r2SCAN run on Fe2CoGe (No. 216) finished: bulk modulus B0 = 180 GPa
r2SCAN run on Mo3N4 (R-3m) finished: bulk modulus B0 = 362 GPa
PBEsol run on TiMnRuAl (F-43m) finished: bulk modulus B0 = 194 GPa
r2SCAN run on CuCdAlS3 (Cm) finished: bulk modulus B0 = 76 GPa